Simulation summary

monoclinic IGZO in P2/m, W_In–V_Ga center, Ga and Zn ordered in rows, charge +2, spin 1, on the In site with 6 O at a mean 2.19 Å, about C1 symmetry / PBEsol on HSE06 geometries / total net spin on gallium atoms: -0.01 electrons / total net spin on indium atoms: 0.00 electrons / total net spin on oxygen atoms: 1.86 electrons / total net spin on tungsten atoms: 0.00 electrons / total net spin on zinc atoms: 0.16 electrons
a free-standing (112) film of 8 cation layers cut from tetragonal (P42/nmc) ZrO2, indexed on a 3.6 × 3.6 × 5.2 Å cell, with 1 × (O replaced by NH) on each face per 37 Å² cell / r2SCAN+rVV10 (remark: not checked against measurements; it may have no barrier to the lower form; only metastable) / interlayer separation Δz between cation planes 1 and 2 (plane 1 at the surface, two-face average): 1.556 Å / interlayer separation Δz between cation planes 2 and 3 (plane 1 at the surface, two-face average): 1.956 Å / interlayer separation Δz between cation planes 3 and 4 (plane 1 at the surface, two-face average): 1.784 Å / interlayer separation Δz between cation planes 4 and 5 (plane 1 at the surface, two-face average): 1.826 Å